Calculated properties

Ge₃Sb₂Se₃Te₃ in P1, V_{Te}⁰ center (next to 6 Sb), 33-atom cell, μi = μi(pure element); r2SCAN+rVV10 (remark: doubtful: it includes the strain energy of another functional's geometry); E_form 1.5 eV
6R-Se₂Ta, Pb_{Ta} center (site 2 of 2), site fraction 1/8; DFT (LDA); electronic density of states near the Fermi level (within about 0.4 eV) 0.538 states/eV per atom